rev-vdW-DF2 run on orthorhombic SnO (Cmce, no. 64), initial space group Cmc21 finished: energy relative to the Cmce phase (form 1) = 0.000 meV/atom